DFT results

Task: estimate the r2SCAN result for Pt5Zn4In [P4/mmm].
Answer: field gradient Vzz (In) -6.94 ×10²¹ V/m², field gradient's asymmetry (In) 0.00, quadrupole coupling size (In) 130 MHz and highest NQR line (In) 21.6 MHz

Task: estimate the r2SCAN result for tetragonal Ga2MgY2 [P4/mbm].
Answer: field gradient Vzz (Ga) 4.12 ×10²¹ V/m², field gradient's asymmetry (Ga) 0.92, quadrupole coupling size (Ga) 17.0 MHz and highest NQR line (Ga) 9.64 MHz

Task: estimate the r2SCAN result for tetragonal AuTa2Ti [P4mm].
Answer: field gradient Vzz (Ti) 0.96 ×10²¹ V/m², field gradient's asymmetry (Ti) 0.00, quadrupole coupling size (Ti) 5.73 MHz and highest NQR line (Ti) 1.23 MHz

Q: What does r2SCAN give for monoclinic LuTlP2S6 [P2_1]?
A: The field gradient Vzz (Tl) is -4.55 ×10²¹ V/m², the field gradient's asymmetry (Tl) is 0.60, the field gradient Vzz (Lu) is 7.83 ×10²¹ V/m², the field gradient's asymmetry (Lu) is 0.29, the quadrupole coupling size (Lu) is 660 MHz and the highest NQR line (Lu) is 140 MHz.